| crystal | space group | system | method | remark | result | measured |
|---|---|---|---|---|---|---|
| CoNiCu2 | Cm | Zn substituting for Co (next to 2 Co, 5 Cu and 5 Ni), 1 in 6 | PBE | - | lattice parameter a 8.427 Å; lattice parameter b 2.515 Å; c 8.806 Å; ⟨d_NN⟩ (dopant site, 12-fold coordination) 2.557 Å; lattice volume change on a per-atom basis 0.883 % | - |
| ordered Sb2Se1.5Te1.25S0.25 | - | nanosheet | LDA | - | formation energy -0.12 eV per atom | - |
| ordered Zr0.5Ti0.5O2 | Pmma | - | PET-OMAD-S (machine-learned potential) | - | mean atomic volume 12.7 Å³/atom | - |
| Ta2W2TiC5 | I4/mmm | (110) surface, 6.6 Å thick | PBEsol | - | average nearest-neighbor distance 2.103 Å; film thickness t from the outermost nuclear positions 4.609 Å; shortest interatomic distance 2.012 Å | - |
| HfTiO4 | I41md | (110) surface, 9.4 Å film | MACE-MPA-0 (machine-learned potential) | - | specific surface energy 0.80 J/m^2 | - |
| FeCoB | Fmmm | (110) surface, 7.1 Å thick | LDA (VWN) | - | total magnetic moment per atom 0.97 Bohr magnetons per atom | - |
| Ga2AlP2As | Cm | - | PBE | doubtful: it includes the strain energy of another functional's geometry | formation energy -0.44 eV per atom | - |
| diamond cubic Si | Fd-3m | Al substituting for Si, 1 in 32 | GFN1-xTB (tight binding) | - | calculated maximum gap around the Fermi energy 0.406 eV; calculated E_gap (HOMO-LUMO) 0.000 eV | undoped Si (diamond structure, Fd-3m): band gap 1.1 eV (0 K) |
| NbW | Cmmm | (010) surface, 20.5 Å thick | r2SCAN | doubtful: it includes the strain energy of another functional's geometry | specific surface energy 2.80 J/m^2 | - |
| BaSi | Cmcm | - | PBEsol | doubtful | avg. Fermi velocity v_F 2.881 10⁵ m/s | - |
| Au4O3S3 | C2 | (100) surface, 8.6 Å thick | PBEsol | - | conduction band minimum below the vacuum level 5.64 eV | - |
| Ti5Nb2C3N4 | R3m | - | MACE-MPA-0 (machine-learned potential) | - | bulk modulus 290 GPa | - |
| Ca2WMoO8 | C2 | N substituting for O (site 1 of 4), 12.5% N | WC | - | M_tot per cell 1 Bohr magnetons; highest spin moment of any atom 0.627 Bohr magnetons | - |
| ordered Sn0.5Ge0.5O | P4/nmm | neutral copper interstitial, supercell size: 32 atoms, reference: pure elements | LDA | - | E_f 2.42 eV | - |
| Sb4SSe5 | - | neutral Se vacancy (site 1 of 3) in a sheet, 20-atom cell | PBEsol | doubtful | M_tot per cell 0.195 Bohr magnetons; highest spin moment of any atom 0.034 Bohr magnetons | - |
| ordered AlAs0.5Sb0.5 | P-4m2 | neutral aluminum antisite on the arsenic site, supercell of 32 atoms | PBEsol | - | mean radial shift ⟨Δr⟩ of the defect's first neighbours (negative if inward) 0.080 Å; largest atomic shift in the host crystal 0.228 Å | - |
| GaS | - | nanosheet | PBEsol | - | conduction band minimum below the vacuum level 3.84 eV | - |
| CdPbSeTe | P3m1 | (11-20) surface, 6.9 Å film | PBEsol | - | conduction band minimum below the vacuum level 3.46 eV | - |
| Ba2FeNbO6 | P4/mmm | - | MACE-MPA-0 (machine-learned potential) | not the ground state | Voigt–Reuss–Hill shear modulus 77.53 GPa; Young's modulus (Voigt–Reuss–Hill average) 195.9 GPa; C11 257.3 GPa; C12 92.04 GPa; C13 92.85 GPa; C33 186.5 GPa | - |
| ordered Mg0.5Zn0.5Se | R3m | - | PBEsol | - | lattice parameter a 4.082 Å; c 20.13 Å; ρ_calc 4.247 g/cc; average nearest-neighbor distance 2.472 Å; shortest interatomic distance 2.438 Å | - |
| CdGa2O4 | R3m | - | MACE-MPA-0 (machine-learned potential) | - | mean atomic volume 12.5 Å³/atom | - |
| NaSi | C2/c | antimony incorporated on the silicon sublattice (site 1 of 2), substituted fraction x = 1/16 | PBEsol | doubtful | substitution energy E_sub 0.29 eV | - |
| rhombohedral GeSe | - | neutral selenium antisite on the germanium site, supercell of 32 atoms | PBEsol | - | mean radial shift ⟨Δr⟩ of the defect's first neighbours (negative if inward) 0.093 Å; largest atomic shift in the host crystal 0.181 Å | - |
| MgAl | R-3m | - | PBEsol | - | mean atomic volume 19.1 Å³/atom | - |